Simulation summary

Task: estimate the r²SCAN result for a 2D form of CoSe in #166 (2 ML).
Answer: near-Fermi-level density of states (DOS, window half-width ≈ 0.2 eV) 0.851 states/eV per atom

Task: estimate the r²SCAN result for a 2D form of NbGeTe4 in #36 (2 ML).
Answer: near-Fermi-level density of states (DOS, window half-width ≈ 0.2 eV) 0.387 states/eV per atom

Task: estimate the GGA-PBEsol result for a (001) slab of Ta5WMo6 in #71 (13.5 Å thick film).
Answer: near-Fermi-level density of states (DOS, window half-width ≈ 0.2 eV) 0.780 states/eV per atom

Task: estimate the r²SCAN result for the (110) surface of Mg3Y4Ru2 in P2/m (10.2 Å film).
Answer: near-Fermi-level density of states (DOS, window half-width ≈ 0.2 eV) 0.731 states/eV per atom

Q: What does HSE06+D3(BJ) give for a 2D form of TiSnTaS6 in #8 (2 ML)?
A: The near-Fermi-level density of states (DOS, window half-width ≈ 0.2 eV) is 0.207 states/eV per atom.

Task: estimate the optB88-vdW result for the (001) surface of NbW3Mo2 in Imma (9.0 Å film).
Answer: near-Fermi-level density of states (DOS, window half-width ≈ 0.2 eV) 0.716 states/eV per atom

Task: estimate the GGA-PBEsol result for a (100) film of SrScSn (about 7 Å thick (on the ordered crystal's own axes), with Mn for the outermost Sc).
Answer: near-Fermi-level density of states (DOS, window half-width ≈ 0.2 eV) 0.944 states/eV per atom, spin polarization around the Fermi energy -36.18 % and max. atomic spin moment ms 3.784 μ_B

Q: What does HSE give for a (100) slab of CaRhGa3 in #107 (12.6 Å thick film) (remark: doubtful: the cell's symmetry or starting geometry may have kept it from a lower structure)?
A: The near-Fermi-level density of states (DOS, window half-width ≈ 0.2 eV) is 0.415 states/eV per atom.

Q: What does SG4 give for a (100) slab of Ca3Cu2Al7 in #12 (4.5 Å thick film)?
A: The near-Fermi-level density of states (DOS, window half-width ≈ 0.2 eV) is 0.625 states/eV per atom.

Task: estimate the HSE result for a (10-10) slab of SrAu6Si in #166 (5.8 Å thick film) (remark: doubtful).
Answer: near-Fermi-level density of states (DOS, window half-width ≈ 0.2 eV) 0.301 states/eV per atom

Task: estimate the r²SCAN+D3(BJ)-ATM+SOC result for a (101) slab of PdAuAl4 in #123 (3.4 Å thick film) (remark: doubtful).
Answer: near-Fermi-level density of states (DOS, window half-width ≈ 0.2 eV) 0.383 states/eV per atom

Q: What does GGA-PBEsol give for the (110) surface of B2 ErZn in Pm-3m (5.0 Å film)?
A: The near-Fermi-level density of states (DOS, window half-width ≈ 0.2 eV) is 3.767 states/eV per atom, the spin polarization around the Fermi energy is -76.11 % and the max. atomic spin moment ms is 2.363 μ_B.

Q: What does r²SCAN give for a (100) slab of Ta3WMo in #12 (13.1 Å thick film)?
A: The near-Fermi-level density of states (DOS, window half-width ≈ 0.2 eV) is 0.925 states/eV per atom.

Task: estimate the GGA-PBEsol result for a (11-20) slab of LaIrAs2 in #166 (10.2 Å thick film).
Answer: near-Fermi-level density of states (DOS, window half-width ≈ 0.2 eV) 0.505 states/eV per atom

Q: What does GGA-PBEsol give for a (100) slab of SrRuFeGe2 in #119 (6.1 Å thick film)?
A: The near-Fermi-level density of states (DOS, window half-width ≈ 0.2 eV) is 0.780 states/eV per atom, the spin polarization around the Fermi energy is -45.21 % and the max. atomic spin moment ms is 2.336 μ_B.

Q: What does GGA-PBEsol give for NiAgCu5 in #107?
A: The near-Fermi-level density of states (DOS, window half-width ≈ 0.2 eV) is 0.434 states/eV per atom, the modulus of rigidity (Hill average) is 53.12 GPa, the VRH-averaged elastic modulus E is 143.9 GPa, the C11 is 248.0 GPa, the C12 is 98.11 GPa and the C13 is 153.0 GPa.